Calculated properties

a free-standing (210) film of 8 cation layers cut from antipolar orthorhombic (Pbca) Hf0.5Zr0.5O2, indexed on a 10.0 × 5.2 × 5.1 Å cell, Hf and Zr in alternate planes, bare
functional: r2SCAN+rVV10
remark: not checked against measurements
mean cation Bader charge QB in cation layer 1 from the higher-vacuum-level side: 2.58 e
mean cation Bader charge QB in cation layer 2 from the higher-vacuum-level side: 2.66 e
mean cation Bader charge QB in cation layer 3 from the higher-vacuum-level side: 2.67 e
mean cation Bader charge QB in cation layer 4 from the higher-vacuum-level side: 2.67 e
mean cation Bader charge QB in cation layer 5 from the higher-vacuum-level side: 2.67 e
mean cation Bader charge QB in cation layer 6 from the higher-vacuum-level side: 2.67 e

freestanding ZnO thin film with (110) surfaces and 3 cation layers derived from the Fm-3m rocksalt structure, bare
functional: r2SCAN+rVV10
remark: not checked against measurements; it may have no barrier to the lower form; only metastable
avg. cation Bader charge, cation layer no. 1 from surface, avg. of both faces: 1.22 e
avg. cation Bader charge, cation layer no. 2 from surface, avg. of both faces: 1.30 e

free-standing HfO2 slab (parent phase: antipolar orthorhombic Pbca, orientation: (010), cation layers: 6), indexed on a 10.0 × 5.2 × 5.0 Å cell, at -1.5% biaxial strain, bare
functional: r2SCAN+rVV10
remark: not checked against measurements
avg. cation Bader charge, cation layer no. 1 from surface, avg. of both faces: 2.57 e
avg. cation Bader charge, cation layer no. 2 from surface, avg. of both faces: 2.65 e
avg. cation Bader charge, cation layer no. 3 from surface, avg. of both faces: 2.65 e

unsupported (101) thin film of I41/amd anatase TiO2 with a thickness of 4 metal-atom layers, 2×1 cell, with 1 H2O taken up on each face per 39 Å² cell
functional: r2SCAN+rVV10
remark: not checked against measurements
avg. cation Bader charge, cation layer no. 1 from surface, avg. of both faces: 2.32 e
avg. cation Bader charge, cation layer no. 2 from surface, avg. of both faces: 2.36 e

unsupported 4-cation-layer (001) slab cleaved from ferroelectric o-ZrO2 (Pca21), polar axis c, with 2 × (O replaced by 2 F) on each face per 27 Å² cell, faces named by its polarization as cut
functional: r2SCAN+rVV10
remark: not checked against measurements; the film left that phase as it relaxed, and what it became depends on the search
mean QTAIM charge of the cations in cation plane 1 from the surface at the positive end of the polarization: 2.78 e
mean QTAIM charge of the cations in cation plane 2 from the surface at the positive end of the polarization: 2.68 e
mean QTAIM charge of the cations in cation plane 3 from the surface at the positive end of the polarization: 2.68 e
mean QTAIM charge of the cations in cation plane 4 from the surface at the positive end of the polarization: 2.78 e

freestanding (001)-oriented film of SnO2 in the α-PbO2 structure (Pbcn, 4 cation layers thick), indexed on a 4.7 × 5.7 × 5.2 Å cell, bare
functional: r2SCAN+rVV10
remark: not checked against measurements; it may have no barrier to the lower form; only metastable
mean cation Bader charge QB in cation layer 1 from the higher-vacuum-level side: 2.47 e
mean cation Bader charge QB in cation layer 2 from the higher-vacuum-level side: 2.59 e
mean cation Bader charge QB in cation layer 3 from the higher-vacuum-level side: 2.59 e
mean cation Bader charge QB in cation layer 4 from the higher-vacuum-level side: 2.47 e

free-standing (100) nanosheet of β-Ga2O3 (C2/m) containing 6 layers of cations, indexed on a 12.2 × 3.0 × 5.8 Å cell, 2×1 cell, bare
functional: r2SCAN+rVV10
remark: not checked against measurements
avg. cation Bader charge, cation layer no. 1 from surface, avg. of both faces: 1.92 e
avg. cation Bader charge, cation layer no. 2 from surface, avg. of both faces: 1.96 e
avg. cation Bader charge, cation layer no. 3 from surface, avg. of both faces: 1.96 e

free-standing (01-11) film of 6 cation layers cut from hexagonal (P-3m1) La2O3, indexed on a 3.9 × 3.9 × 6.1 Å cell, 2×1 cell, with 1 NH3 taken up on each face per 55 Å² cell
functional: r2SCAN+rVV10
remark: not checked against measurements
avg. cation Bader charge, cation layer no. 1 from surface, avg. of both faces: 2.10 e
avg. cation Bader charge, cation layer no. 2 from surface, avg. of both faces: 2.08 e
avg. cation Bader charge, cation layer no. 3 from surface, avg. of both faces: 2.08 e

free-standing α-Al2O3 in the corundum structure (R-3c, (0001) slab, thickness = 8 cation layers), indexed on a 4.8 × 4.8 × 13.0 Å cell, at +2% biaxial strain, bare
functional: r2SCAN+rVV10
remark: not checked against measurements
avg. cation Bader charge, cation layer no. 1 from surface, avg. of both faces: 2.49 e
avg. cation Bader charge, cation layer no. 2 from surface, avg. of both faces: 2.52 e
avg. cation Bader charge, cation layer no. 3 from surface, avg. of both faces: 2.52 e
avg. cation Bader charge, cation layer no. 4 from surface, avg. of both faces: 2.52 e